Simulation summary

| formula | system | functional | remark | 0 K thermochemical threshold energy [eV] |
|---|---|---|---|---|
| gas-phase negative ion formation via e⁻ + NbOF2 → NbOF + F⁻ | - | ωB97M-V//ωB97X-D3(BJ) | not checked against measurements | 3.02 |
| gas-phase negative ion formation via e⁻ + Rh(O)H → RhO⁻ + H | - | CCSD(T)//ωB97X-D3(BJ) | not checked against measurements; some of this molecule's thresholds have a large triples correction; spin-contaminated | 1.04 |
| the gas-phase dissociative ionization e⁻ + SiHClBrI → SiHClI + Br⁺ + 2 e⁻ | - | B2GP-PLYP-D3(BJ)//ωB97X-D3(BJ) | not checked against measurements | 15.48 |
| gas-phase dissociative electron attachment e⁻ + Sb(NMe2) → Sb + NMe2⁻ | - | r2SCAN-D4//ωB97X-D3(BJ) | not checked against measurements; a ground state's spin is unsure | 1.38 |
| gas-phase electron-impact dissociative ionization GeHF2Cl + e⁻ → Cl⁺ + GeHF2 + 2e⁻ | - | PBE0-D3(BJ)//ωB97X-D3(BJ) | not checked against measurements | 17.03 |
| the gas-phase dissociative ionization e⁻ + SH(OEt) → SH + OEt⁺ (rearranged) + 2 e⁻ | - | ωB97M-V//ωB97X-D3(BJ) | not checked against measurements | 8.81 |
| gas-phase dissociative electron attachment e⁻ + AlCl2(NEt2) → AlCl2⁻ + NEt2 | - | B2GP-PLYP-D3(BJ)//ωB97X-D3(BJ) | not checked against measurements | 1.74 |
| gas-phase dissociative ionization e⁻ + 4-MeC6H4NH2 → C7H7 (SMILES Cc1cc[c]cc1) + NH2⁺ + 2 e⁻ | parent molecule: 4-methylaniline | r2SCAN-D4//ωB97X-D3(BJ) | - | 15.26 |
| gas-phase dissociative ionization e⁻ + YH(OEt)2 → Y(OEt)2⁺ + H + 2 e⁻ | - | r2SCAN-D4//ωB97X-D3(BJ) | not checked against measurements | 8.14 |
| the gas-phase dissociative electron attachment e⁻ + In(allyl)Me2 → InMe2⁻ + allyl | - | B2GP-PLYP-D3(BJ)//ωB97X-D3(BJ) | not checked against measurements | 0.86 |
| gas-phase electron-impact dissociative ionization BiBr2 + e⁻ → Br⁺ + BiBr + 2e⁻ | - | PBE0-D3(BJ)//ωB97X-D3(BJ) | not checked against measurements | 14.08 |
| gas-phase negative-ion formation process VCl + e⁻ → Cl + V⁻ | - | ωB97M-V//ωB97X-D3(BJ) | not checked against measurements | 3.82 |
| gas-phase dissociative ionization e⁻ + GaMe3(OMe2) → GaMe3⁺ + Me2O + 2 e⁻ | - | PBE0-D3(BJ)//ωB97X-D3(BJ) | not checked against measurements | 8.91 |
| the gas-phase dissociative electron attachment e⁻ + SnCl4(NHMe2) → SnCl4⁻ + HNMe2 | - | r2SCAN-D4//ωB97X-D3(BJ) | not checked against measurements | -1.72 |
| gas-phase dissociative ionization e⁻ + Rh(acac)(chd) → Rh(acac)⁺ + chd + 2 e⁻ | acac: acetylacetonato, chd: 1,3-cyclohexadiene | PBE0-D3(BJ)//ωB97X-D3(BJ) | not checked against measurements | 10.02 |
| gas-phase electron-impact dissociative ionization MnI(CO)5 + e⁻ → I⁺ + Mn(CO)5 + 2e⁻ | - | r2SCAN-D4//ωB97X-D3(BJ) | not checked against measurements; includes a large, rough spin-orbit shift | 12.55 |
| gas-phase dissociative electron attachment e⁻ + In(tBu)2 → In(tBu) + tBu⁻ | - | B2GP-PLYP-D3(BJ)//ωB97X-D3(BJ) | not checked against measurements | 0.83 |
| gas-phase dissociative electron attachment e⁻ + tBuNH2 → NHtBu + H⁻ | parent molecule: tert-butylamine | ωB97M-V//ωB97X-D3(BJ) | not checked against measurements | 3.49 |
| the gas-phase dissociative ionization e⁻ + OsI2 → OsI + I⁺ + 2 e⁻ | - | CCSD(T)//ωB97X-D3(BJ) | not checked against measurements; includes a large, rough spin-orbit shift | 13.26 |
| OH⁺ + Re + 2e⁻ fragmentation channel of gas-phase Re(OH) under electron ionization | - | r2SCAN-D4//ωB97X-D3(BJ) | not checked against measurements; includes a large, rough spin-orbit shift | 16.79 |
| gas-phase dissociative ionization e⁻ + Ga(allyl)Me → Ga(allyl)⁺ + CH3 + 2 e⁻ | - | B2GP-PLYP-D3(BJ)//ωB97X-D3(BJ) | not checked against measurements | 8.40 |
| gas-phase dissociative ionization e⁻ + AlCl2(NMe3) → AlCl(NMe3)⁺ + Cl + 2 e⁻ | - | B2GP-PLYP-D3(BJ)//ωB97X-D3(BJ) | not checked against measurements | 10.54 |
| gas-phase negative ion formation via e⁻ + GaCl2Br → GaClBr + Cl⁻ | - | CCSD(T)//ωB97X-D3(BJ) | not checked against measurements | 0.60 |
| gas-phase ion-pair formation e⁻ + tBu-amd → (CH3)2CNC(CH3)NC(CH3)3⁺ + CH3⁻ + e⁻ | parent molecule: the neutral radical of the N,N'-di-tert-butylacetamidinato ligand | ωB97M-V//ωB97X-D3(BJ) | not checked against measurements | 8.38 |